compound, symmetry, case, theory, remark, result, experimental value
ordered Si₀.₅Sn₀.₅, "Pm-3m, cubic", -, r²SCAN, -, density 5.764 g/cm³; mean distance to the nearest neighbour 3.017 Å; lattice constant a 3.484 Å; shortest distance from Sn to another atom 3.017 Å, -
Hf1 Pt1 S4, "P1, triclinic", -, r²SCAN+D3(BJ), -, formation energy -1.12 eV/atom, -
B2 NiMn, -, "uniaxial [001] strain of +2%, laterally clamped", HSE06, -, calculated band gap 0.00 eV, "unstrained NiMn (L1_0, P4/mmm): band gap 0 eV (a metal, no gap)"
β-LiVPO₅, -, -, r²SCAN, -, formation energy -2.64 eV/atom, -
Co2 Ni5 Pd5, "C2/m, monoclinic", -, EAM (force field), without LO-TO splitting, highest zone-center phonon 260 cm-1, -
Cu2 O5 Ru1, "I4mm, tetragonal", -, r²SCAN+D3(BJ), -, density of states within about 0.2 eV of the Fermi level 0.225 states/eV per atom, -
Al5 Pd3, "Pmmm, orthorhombic", -, EAM (force field), doubtful: it relaxed to a cell whose proportions differ from the given one's by over 8%, volume 15.9 Å³/atom, -
Al1 Co1 Ru2, "P4/mmm, tetragonal", -, r²SCAN, -, formation energy -0.26 eV/atom, -
Pb2SnS3, Amm2, -1% uniaxial strain along [001], rev-vdW-DF2, doubtful, hole mass (harmonic mean over directions) 0.347 m_e, -
Ba3 O12 Sr1 Ti4, "Amm2, orthorhombic", -, HSE12, -, calculated band gap 3.75 eV, -
Co1 Ge1 Mg1, "P4/nmm, tetragonal", -, MACE-MPA-0 (machine-learned potential), -, volume 15.7 Å³/atom, -
ordered In₀.₂₅Al₀.₇₅N, "Pm, monoclinic", ε_biax = +3% in the (001) plane, r²SCAN, -, "energy relative to the unstrained cell 23.15 meV/atom; mean in-plane stress, positive in tension 10.40 GPa", -
Cl6 Mn1 Ti1, "R-3, rhombohedral", -, MS2, -, magnetic moment 0.62 μB/atom, -
Li1 Nb1 S3, "R-3, rhombohedral", -, PBEsol, -, hole mass (harmonic mean over directions) 0.772 m_e; shear modulus (Hill average) 24.46 GPa; Young's modulus (Hill average) 61.29 GPa; elastic constant C11 87.34 GPa; elastic constant C12 27.55 GPa, -
Al1 Hg1 Y2, "P4/mmm, tetragonal", -, HSE12, -, calculated band gap 0.00 eV, -
La3Au3Bi4, I-43d, -, HSE06, -, calculated band gap 0.76 eV, -